Simulation summary

Q: What does DFT-HSE06 give for the (010) surface of NaO2Br (space group P2_1/c) (11.3 Å thick)?
A: The specific surface energy is 0.1 J/m².

Q: What does r2SCAN+SOC give for the (100) surface of Ba2CdSb2 (space group Cmc2_1) (4.9 Å thick) (remark: doubtful: it includes the strain energy of another functional's geometry)?
A: The specific surface energy is 0.6 J/m².

Q: What does DFT-PBEsol give for the (10-10) surface of Fr3OI (space group P6_3/mmc) (21.1 Å thick)?
A: The specific surface energy is 0.1 J/m².

Task: estimate the DFT-PBEsol result for the (10-11) surface of Cu7Al6 (space group R-3m) (12.4 Å thick).
Answer: specific surface energy 1.4 J/m²

Task: estimate the HISS result for the (0001) surface of Sc6Sn2O (space group P-3m1) (20.4 Å thick) (remark: doubtful: it includes the strain energy of another functional's geometry).
Answer: specific surface energy 1.2 J/m²

Task: estimate the DFT-PBEsol result for the (100) surface of W2CoPt (space group I4/mmm) (5.6 Å thick).
Answer: specific surface energy 3.5 J/m²

Q: What does DFT-PBEsol give for the (100) surface of Ag3Sn (space group Imm2) (7.8 Å thick)?
A: The specific surface energy is 0.8 J/m².

Task: estimate the DFT-HSE06 result for the (100) surface of CrSnO4 (space group I-4m2) (7.6 Å thick) (remark: doubtful: it includes the strain energy of another functional's geometry).
Answer: specific surface energy 0.7 J/m²

Q: What does DFT-HSE06 give for the (110) surface of WPt5Cu4 (space group P4/mmm) (7.8 Å thick) (remark: doubtful: it includes the strain energy of another functional's geometry)?
A: The specific surface energy is 2.1 J/m².

Q: What does DFT-r2SCAN give for the (100) surface of FeCoHfSi2 (space group I-4m2) (7.5 Å thick)?
A: The specific surface energy is 2.9 J/m².

Q: What does DFT (LDA) give for the (010) surface of SnSi8C (space group Cm) (5.6 Å thick) (remark: doubtful: it includes the strain energy of another functional's geometry)?
A: The specific surface energy is 1.3 J/m².

Q: What does DFT (LDA) give for the (001) surface of AuHgS (space group C2/m) (6.5 Å thick) (remark: doubtful: it includes the strain energy of another functional's geometry)?
A: The specific surface energy is 0.7 J/m².

Q: What does r2SCAN+rVV10 give for the (100) surface of Cs2MnF2Cl4 (space group I4/mmm) (3.4 Å film) (remark: doubtful: it includes the strain energy of another functional's geometry)?
A: The specific surface energy is 0.2 J/m².

Task: estimate the MACE-MPA-0 (machine-learned potential) result for the (10-10) surface of HfN (space group P6_3/mmc) (5.4 Å thick).
Answer: specific surface energy 1.8 J/m²

Task: estimate the r2SCAN+D3(BJ) result for the (010) surface of Mg2CdZnSe4 (space group Cm) (4.2 Å thick) (remark: doubtful: it includes the strain energy of another functional's geometry).
Answer: specific surface energy 0.5 J/m²

Task: estimate the TM result for the (11-20) surface of Rb2LiRhH6 (space group P-3m1) (8.9 Å thick) (remark: doubtful: it includes the strain energy of another functional's geometry).
Answer: specific surface energy 0.4 J/m²

Q: What does PET-OMat-S (machine-learned potential) give for the (100) surface of CuAl2AsSe2 (space group I-4m2) (7.9 Å thick)?
A: The specific surface energy is 0.5 J/m².

Task: estimate the r2SCAN+SOC result for the (100) surface of Pt2NiZn (space group I4/mmm) (3.9 Å thick).
Answer: specific surface energy 2.0 J/m²

Task: estimate the PET-MAD-S 1.6 (machine-learned potential) result for the (001) surface of Sr3Pt4Ge2 (space group C2/m) (8.5 Å thick).
Answer: specific surface energy 0.7 J/m²

Q: What does r2SCAN+D3(BJ)-ATM+SOC give for the (010) surface of Ag2HgSnS3Te (space group Cm) (4.1 Å thick) (remark: doubtful: it includes the strain energy of another functional's geometry)?
A: The specific surface energy is 0.5 J/m².

Task: estimate the PET-OMAD-S (machine-learned potential) result for the (11-20) surface of ordered Mg0.4Cd0.6Te (space group R3m) (6.9 Å thick).
Answer: specific surface energy 0.3 J/m²

Q: What does PET-OMat-S (machine-learned potential) give for the (100) surface of Zn4O3S (space group I-42m) (9.6 Å thick)?
A: The specific surface energy is 1.4 J/m².

Task: estimate the DFT-PBEsol result for the (010) surface of Sn2Te5 (space group C2/m) (8.6 Å thick).
Answer: specific surface energy 0.4 J/m²

Task: estimate the DFT-r2SCAN result for the (101) surface of TiZn (space group P4/mmm) (13.5 Å thick).
Answer: specific surface energy 1.9 J/m²

Q: What does DFT-HSE06 give for the (100) surface of HfTaAg (space group P4/nmm) (13.5 Å film) (remark: doubtful: it includes the strain energy of another functional's geometry)?
A: The specific surface energy is 2.1 J/m².

Q: What does DFT-r2SCAN give for the (100) surface of BeZn2Te3 (space group Imm2) (8.4 Å thick)?
A: The specific surface energy is 0.3 J/m².

Task: estimate the DFT-PBEsol result for the (001) surface of YPt4Ge (space group Pmma) (6.8 Å film).
Answer: specific surface energy 1.1 J/m²

Q: What does DFT (LDA) give for the (001) surface of Y2Hf2N3 (space group C2/m) (16.4 Å film) (remark: doubtful: it includes the strain energy of another functional's geometry)?
A: The specific surface energy is 2.1 J/m².

Q: What does optB88-vdW give for the (11-20) surface of Co2PtNiCu4 (space group P3m1) (6.4 Å thick) (remark: doubtful: it includes the strain energy of another functional's geometry)?
A: The specific surface energy is 2.2 J/m².

Task: estimate the LAK result for the (010) surface of Ca2PF (space group Pmmn) (8.5 Å thick) (remark: doubtful: it includes the strain energy of another functional's geometry).
Answer: specific surface energy 0.9 J/m²

Q: What does r2SCAN+rVV10 give for the (100) surface of Co3Pd (space group I4/mmm) (7.2 Å thick)?
A: The specific surface energy is 2.5 J/m².

Task: estimate the DFT-HSE06 result for the (10-10) surface of HfOsAs (space group P-62m) (11.3 Å thick) (remark: doubtful: it includes the strain energy of another functional's geometry).
Answer: specific surface energy 2.2 J/m²